| crystal | space group | system | method | remark | result |
|---|---|---|---|---|---|
| As4SiS8 | F-43m | at 1 GPa | PBEsol | - | static permittivity 23.9 |
| wurtzite AlN | P63mc | +2.25% shear strain between [0001] and [11-20] | r2SCAN+D3(BJ) | - | energy relative to the unstrained cell 2.018 meV/atom; shear stress 2.788 GPa |
| Cu3Zn2Al | Cmmm | - | r²SCAN | - | energy of formation -0.16 eV/atom |
| La3CuSnSe7 | P63 | -4.5% uniaxial strain along [11-20], other dimensions held | r2SCAN+rVV10 | - | calculated band gap 1.47 eV |
| Mg3AlGaO6 | R3m | - | BLYP | - | calculated band gap 2.67 eV |
| CsNa2LaCl6 | R3 | - | HSE06+BSE | doubtful | binding energy of the lowest direct exciton 2.055 eV; energy of the lowest bright exciton 4.525 eV; refractive index at 589 nm with excitons 1.764 |
| Ba2Co2Zn | R-3m | - | HSEsol | - | density of states within about 0.2 eV of the Fermi level 0.542 states/eV per atom; spin polarisation near the Fermi level 25.24 %; largest spin moment on one atom 1.934 μB |
| HfPd5Zn | P4/mmm | on the lattice of NbPd5Zn | PBEsol | - | resistivity from phonons at 300 K (in the basal plane) 10.40 μΩ cm; resistivity from phonons at 300 K (along c) 12.87 μΩ cm; electron-phonon coupling constant λ 0.212; electrons' mean free path at 300 K 14.93 nm |
| ZnAl2SnN4 | I-42m | - | PBEsol | - | volume 11.8 Å³/atom |
| AuPbAs | P3m1 | - | HSE06 | without LO-TO splitting | top optical phonon 169 cm-1 |
| ordered Ba0.5Sr0.5PdP | P-3m1 | - | r²SCAN | - | resistivity from phonons at 300 K (in the basal plane) 19.14 μΩ cm; resistivity from phonons at 300 K (along c) 948.2 μΩ cm; electron-phonon coupling constant λ 0.574; electrons' mean free path at 300 K 7.779 nm |
| kesterite Ag2ZnGeSe4 | - | - | PBEsol+D3(BJ) | - | volume 23.4 Å³/atom |
| CaRuAs | P-6m2 | - | r²SCAN | - | resistivity times mean free path, ρλ (along c) 28.54 10⁻¹⁶ Ω m² |
| Ta3InB | Pm-3m | on the lattice of Zr3InB | r²SCAN | - | mean distance to the nearest neighbour 2.522 Å; mean distance from the Ta site to its 2 nearest neighbours 2.329 Å |
| Na2HgTe2 | I4/mmm | - | PBEsol+D3(BJ) | - | mean electron mass 0.24 m_e |
| AsP3 | R3 | - | MN15-L | - | calculated band gap 1.35 eV |
| K3NaCl4 | Cmmm | - | PBEsol | - | mean electron mass 0.43 m_e |
| TiSi4C5 | I-4 | +1.2% biaxial strain in the (001) plane | revTPSS | - | energy relative to the unstrained cell 2.786 meV/atom; mean in-plane stress, positive in tension 3.612 GPa |
| LaPtIn3 | I4mm | - | r²SCAN | - | volume 24.8 Å³/atom |
| Hg2Cd4SeTe5 | P3m1 | - | r²SCAN | - | density 6.336 g/cm³; mean distance to the nearest neighbour 2.797 Å; lattice constant a 4.596 Å; lattice constant c 22.46 Å; mean distance from the Hg site to its 4 nearest neighbours 2.813 Å |
| ScPt5S | P4/mmm | - | r²SCAN | - | volume 15.9 Å³/atom |
| ordered Cd0.25Zn0.75Se0.5S0.25Te0.25 | Cm | - | LDA | - | mean electron mass 0.08 m_e |
| LaHgHfBi3 | P21/m | - | HISS | - | calculated band gap 0.00 eV |
| MgY2Ir2 | Immm | at 1.5 GPa | PBEsol | without LO-TO splitting | top optical phonon 341 cm-1 |
| ZrSnPtS6 | P3m1 | +2.25% shear strain between [1-100] and [0001] | HSE06+D3(BJ) | - | calculated smallest direct gap 1.830 eV; energy relative to the unstrained cell 0.566 meV/atom; shear stress 0.386 GPa |
| Cd4Mg2STe5 | P3m1 | - | r²SCAN | - | lowest optical phonon at the zone centre (negative if imaginary) 19.49 cm⁻¹; mean electronic relative permittivity 6.349; long-wavelength refractive index (mean over directions) 2.520 |
| ordered Rb0.25K0.75NaS | I4mm | +5.4% shear strain between [100] and [001] | HSE06 | - | calculated smallest direct gap 3.516 eV |
| LaAlH6 | Fm-3m | - | PBEsol+SOC | - | volume 15.8 Å³/atom |
| Mg4Zn2S3Se3 | P3m1 | on the lattice of Cd4Zn2S3Se3 | PBEsol | - | lowest optical phonon at the zone centre (negative if imaginary) 30.90 cm⁻¹ |
| ordered In0.25Ga0.75P0.25Sb0.5As0.25 | Pmm2 | -2% uniaxial strain along [001] | MS1 | doubtful: the gap is so narrow that the bands may be crossed or inverted | calculated smallest direct gap 0.097 eV |
| HfSnO4 | Cmmm | -0.5% biaxial strain in the (001) plane | HSE06 | - | calculated smallest direct gap 4.163 eV |
| Co2Cu2Al | I4/mmm | - | PBEsol | - | density of states within about 0.2 eV of the Fermi level 1.025 states/eV per atom; spin polarisation near the Fermi level -60.35 %; shear modulus (Hill average) 74.57 GPa; Young's modulus (Hill average) 197.5 GPa; elastic constant C11 235.8 GPa; elastic constant C12 157.8 GPa |